{"formula": "Pd₂CuAl", "sg": "Pmmm", "xc": "PET-OMAD-S (machine-learned potential)", "remark": "doubtful: it relaxed to a cell whose proportions differ from the given one's by over 8%", "Voigt–Reuss–Hill shear modulus [GPa]": 59.45, "Hill-averaged Young's modulus [GPa]": 159.4, "VRH Poisson's ratio": 0.341, "vL (polycrystal) [km/s]": 5.116, "polycrystalline shear wave velocity [km/s]": 2.516, "elastic Debye temperature θD [K]": 354.0}
{"formula": "La₃GaO", "sg": "C2/m", "xc": "MACE-MPA-0 (machine-learned potential)", "Voigt–Reuss–Hill shear modulus [GPa]": 14.21, "Hill-averaged Young's modulus [GPa]": 36.38, "VRH Poisson's ratio": 0.280, "vL (polycrystal) [km/s]": 2.862, "polycrystalline shear wave velocity [km/s]": 1.582, "elastic Debye temperature θD [K]": 170.1}
{"formula": "TaMo2", "sg": "P4/mmm", "xc": "SevenNet-0 (machine-learned potential)", "Voigt–Reuss–Hill shear modulus [GPa]": 30.02, "Hill-averaged Young's modulus [GPa]": 86.25, "elastic stiffness coefficient c11 [GPa]": 285.5, "elastic stiffness coefficient c12 [GPa]": 206.2, "elastic stiffness coefficient c13 [GPa]": 195.1, "elastic stiffness coefficient c33 [GPa]": 274.1}
{"formula": "Au₃InSb₂", "sg": "Cmcm", "xc": "PET-OMat-S (machine-learned potential)", "Voigt–Reuss–Hill shear modulus [GPa]": 13.21, "Hill-averaged Young's modulus [GPa]": 37.45, "highest Γ-point phonon frequency of the simulation cell [cm-1]": 162.7, "VRH Poisson's ratio": 0.418, "vL (polycrystal) [km/s]": 2.926, "polycrystalline shear wave velocity [km/s]": 1.100}
{"formula": "ordered LuTa₀.₅Nb₀.₅O₄", "sg": "P2", "xc": "MACE-MPA-0 (machine-learned potential)", "Voigt–Reuss–Hill shear modulus [GPa]": 53.97, "Hill-averaged Young's modulus [GPa]": 139.4, "highest Γ-point phonon frequency of the simulation cell [cm-1]": 777.4, "enthalpy of mixing ΔH_mix from the P2/c end members LuTaO₄ and LuNbO₄ [meV per atom]": 3.765, "VRH Poisson's ratio": 0.292, "vL (polycrystal) [km/s]": 4.622}
{"formula": "LaCoB₂", "sg": "Cc", "xc": "MACE-MPA-0 (machine-learned potential)", "Voigt–Reuss–Hill shear modulus [GPa]": 51.56, "Hill-averaged Young's modulus [GPa]": 136.6, "highest Γ-point phonon frequency of the simulation cell [cm-1]": 846.2, "VRH Poisson's ratio": 0.324, "vL (polycrystal) [km/s]": 5.639, "polycrystalline shear wave velocity [km/s]": 2.875}
{"formula": "AgAu₃Sn₄Sb₄", "sg": "P4̄3m", "xc": "HISS", "Voigt–Reuss–Hill shear modulus [GPa]": 3.53, "Hill-averaged Young's modulus [GPa]": 10.41, "highest Γ-point phonon frequency of the simulation cell [cm-1]": 116.6, "enthalpy of mixing ΔH_mix from the F4̄3m end members AgSnSb and AuSnSb [meV per atom]": -0.578, "VRH Poisson's ratio": 0.475, "vL (polycrystal) [km/s]": 2.881}
{"formula": "ordered Al₀.₁₂₅In₀.₁₂₅Ga₀.₇₅Te₀.₇₅Se₀.₂₅", "sg": "Cm", "xc": "PET-OMat-S+D3(BJ) (machine-learned potential)", "Voigt–Reuss–Hill shear modulus [GPa]": 16.57, "Hill-averaged Young's modulus [GPa]": 41.44, "highest Γ-point phonon frequency of the simulation cell [cm-1]": 361.1, "enthalpy of mixing ΔH_mix from the P3m1 end members InGa₃Te₃Se and AlGa₃Te₃Se [meV per atom]": -5.445, "VRH Poisson's ratio": 0.251}
{"formula": "ordered In₀.₆Ga₀.₄P₀.₂As₀.₈", "sg": "Cm", "xc": "SevenNet-l3i5 (machine-learned potential)", "Voigt–Reuss–Hill shear modulus [GPa]": 27.96, "Hill-averaged Young's modulus [GPa]": 71.42, "VRH Poisson's ratio": 0.278, "theoretical Vickers hardness (Hv, empirical model) [GPa]": 4.221, "vL (polycrystal) [km/s]": 4.223, "polycrystalline shear wave velocity [km/s]": 2.343}
{"formula": "Sn2InSbSe5", "sg": "Cmc21", "xc": "r2SCAN+rVV10", "Voigt–Reuss–Hill shear modulus [GPa]": 13.92, "Hill-averaged Young's modulus [GPa]": 35.87, "VRH Poisson's ratio": 0.289}
{"formula": "Cu3Sc2InO6", "sg": "C2/m", "xc": "r²SCAN", "Voigt–Reuss–Hill shear modulus [GPa]": 43.62, "Hill-averaged Young's modulus [GPa]": 118.9, "enthalpy of mixing ΔH_mix from the R3̄m end members CuInO₂ and CuScO₂ [meV per atom]": 19.68, "VRH Poisson's ratio": 0.363, "vL (polycrystal) [km/s]": 6.251, "polycrystalline shear wave velocity [km/s]": 2.895}
{"formula": "ordered GaTe₀.₁₂₅Se₀.₃₇₅S₀.₅", "sg": "Cm", "xc": "rVV10", "Voigt–Reuss–Hill shear modulus [GPa]": 17.27, "Hill-averaged Young's modulus [GPa]": 43.77, "VRH Poisson's ratio": 0.267}
{"formula": "MnAuSe4", "sg": "P2/m", "xc": "PET-OMat-S (machine-learned potential)", "Voigt–Reuss–Hill shear modulus [GPa]": 22.00, "Hill-averaged Young's modulus [GPa]": 52.16, "VRH Poisson's ratio": 0.186}
{"formula": "IrSnSe", "sg": "P2₁/c", "xc": "PET-MAD-S 1.6 (machine-learned potential)", "Voigt–Reuss–Hill shear modulus [GPa]": 66.66, "Hill-averaged Young's modulus [GPa]": 167.7, "VRH Poisson's ratio": 0.258, "vL (polycrystal) [km/s]": 4.389, "polycrystalline shear wave velocity [km/s]": 2.507, "elastic Debye temperature θD [K]": 303.8}
{"formula": "ordered Ti₅Zn₄Al₀.₅Ga₀.₅", "sg": "I4/mmm", "xc": "PET-OMat-S (machine-learned potential)", "Voigt–Reuss–Hill shear modulus [GPa]": 44.27, "Hill-averaged Young's modulus [GPa]": 116.3, "highest Γ-point phonon frequency of the simulation cell [cm-1]": 315.4, "enthalpy of mixing ΔH_mix from the P4/mmm end members Ti₅Zn₄Al and Ti₅Zn₄Ga [meV per atom]": -0.082, "VRH Poisson's ratio": 0.314, "vL (polycrystal) [km/s]": 5.289}
{"formula": "NaLi₂AgI₄", "sg": "Aem2", "xc": "GGA-PBEsol", "Voigt–Reuss–Hill shear modulus [GPa]": 3.45, "Hill-averaged Young's modulus [GPa]": 9.69, "VRH Poisson's ratio": 0.405, "vL (polycrystal) [km/s]": 2.354, "polycrystalline shear wave velocity [km/s]": 0.942, "elastic Debye temperature θD [K]": 97.29}
{"formula": "TaNb₂MoAs₈", "sg": "Pm", "xc": "PET-OMat-S (machine-learned potential)", "Voigt–Reuss–Hill shear modulus [GPa]": 78.50, "Hill-averaged Young's modulus [GPa]": 192.1, "highest Γ-point phonon frequency of the simulation cell [cm-1]": 266.2, "enthalpy of mixing ΔH_mix from the P2/m end members TaNbAs₄ and NbMoAs₄ [meV per atom]": 3.129, "VRH Poisson's ratio": 0.224, "vL (polycrystal) [km/s]": 5.222}
{"formula": "Ni₂AlGe₃", "sg": "C222₁", "xc": "SevenNet-l3i5 (machine-learned potential)", "Voigt–Reuss–Hill shear modulus [GPa]": 33.44, "Hill-averaged Young's modulus [GPa]": 91.83, "VRH Poisson's ratio": 0.373, "vL (polycrystal) [km/s]": 4.948, "polycrystalline shear wave velocity [km/s]": 2.226, "elastic Debye temperature θD [K]": 304.0}
{"formula": "FePd₆Zn₅", "sg": "C2/m", "xc": "PET-OMat-S (machine-learned potential)", "Voigt–Reuss–Hill shear modulus [GPa]": 47.13, "Hill-averaged Young's modulus [GPa]": 127.3, "VRH Poisson's ratio": 0.351, "vL (polycrystal) [km/s]": 4.572, "polycrystalline shear wave velocity [km/s]": 2.191, "elastic Debye temperature θD [K]": 301.5}
{"formula": "ordered LiBr₀.₅I₀.₅", "sg": "Cm", "xc": "PET-OMat-S+D3(BJ) (machine-learned potential)", "Voigt–Reuss–Hill shear modulus [GPa]": 5.92, "Hill-averaged Young's modulus [GPa]": 16.19, "VRH Poisson's ratio": 0.367, "vL (polycrystal) [km/s]": 2.888, "polycrystalline shear wave velocity [km/s]": 1.324, "elastic Debye temperature θD [K]": 147.9}
{"formula": "ScCuSe₂", "sg": "P3m1", "xc": "r²SCAN", "Voigt–Reuss–Hill shear modulus [GPa]": 32.10, "Hill-averaged Young's modulus [GPa]": 84.45, "elastic stiffness coefficient c11 [GPa]": 129.7, "elastic stiffness coefficient c12 [GPa]": 53.81, "elastic stiffness coefficient c13 [GPa]": 48.58, "elastic stiffness coefficient c33 [GPa]": 124.8}
{"formula": "ordered Rb₀.₅Na₀.₅HgBr₃", "sg": "R3̄", "xc": "GGA-PBEsol", "Voigt–Reuss–Hill shear modulus [GPa]": 4.65, "Hill-averaged Young's modulus [GPa]": 12.27, "elastic stiffness coefficient c11 [GPa]": 22.10, "elastic stiffness coefficient c12 [GPa]": 11.27, "elastic stiffness coefficient c13 [GPa]": 5.29}
{"formula": "TaPt₈", "sg": "I4/mmm", "xc": "EAM (force field)", "Voigt–Reuss–Hill shear modulus [GPa]": 45.79, "Hill-averaged Young's modulus [GPa]": 129.4, "elastic stiffness coefficient c11 [GPa]": 327.2, "elastic stiffness coefficient c12 [GPa]": 190.0, "elastic stiffness coefficient c13 [GPa]": 229.0, "elastic stiffness coefficient c33 [GPa]": 275.1}
{"formula": "Ba2CdP2", "sg": "Cmc21", "xc": "PET-OMAD-S (machine-learned potential)", "Voigt–Reuss–Hill shear modulus [GPa]": 22.94, "Hill-averaged Young's modulus [GPa]": 57.70, "VRH Poisson's ratio": 0.258, "vL (polycrystal) [km/s]": 3.736, "polycrystalline shear wave velocity [km/s]": 2.134, "elastic Debye temperature θD [K]": 228.2}